{"compound": "W3Zr3Ge2Si", "space_group": "#189", "method": "HSE06", "computed band gap [eV]": 0.00}
{"compound": "Al2Y4O", "space_group": "#139", "system": "cell parameters taken from Y4In2O", "method": "HSE06", "computed band gap [eV]": 0.00}
{"compound": "RhAlTi2", "space_group": "#123", "method": "LDA", "computed band gap [eV]": 0.00}
{"compound": "ordered Cd0.4Hg0.6S0.2Te0.8", "space_group": "#8", "method": "PBEsol0+SOC", "computed band gap [eV]": 0.72}